Computed values

| formula | space group | functional | ε1 at 633 nm | ε″(633 nm) |
|---|---|---|---|---|
| TaNbWMn | P4mm, no. 99 | r2SCAN | 2.8 | 26 |
| Au6GeBi2 | P-3m1, no. 164 | r2SCAN | -9.1 | 28 |
| LaSc3Ag4 | P4/mmm, no. 123 | r2SCAN | -4.2 | 9.1 |
| MAX-phase Zr2GaC | - | r2SCAN | 1.8 | 17 |
| Cu8Ge | I4/mmm | r2SCAN | -14 | 7.4 |
| Cs2HgTeBr6 | Fm-3m | r2SCAN+rVV10 | -3.8 | 2.9 |
| LaSnOTe2 | P4/nmm, no. 129 | r2SCAN+rVV10 | 9.6 | 5.3 |
| La2PtCuZn4 | Amm2, no. 38 | r2SCAN | -2.0 | 25 |
| Ca2Rh | Fm-3m, no. 225 | r2SCAN | -3.6 | 15 |
| YPtSi2 | Immm | r2SCAN | 7.7 | 16 |
| RhPtSb | F-43m, no. 216 | r2SCAN | -5.0 | 12 |
| Ba2Zn15Al2 | R-3m, no. 166 | r2SCAN | -19 | 44 |